First-principles data

Task: estimate the DFT (r2SCAN) result for AlCrVO₇ (P-1, #2) (metal: Li, role: cathode).
Answer: average discharge voltage to a 1.5 V cutoff vs. Li metal 3.22 V, specific capacity for lithium down to 1.5 V 443 mAh/g and relative volume change upon reaction with lithium down to 1.5 V -2 %

Q: What does r²SCAN+U give for CsFeF₆ (R-3, #148)?
A: The average discharge voltage to a 1.5 V cutoff vs. Li metal is 3.88 V, the specific capacity for lithium down to 1.5 V is 443 mAh/g and the relative volume change upon reaction with lithium down to 1.5 V is 10 %.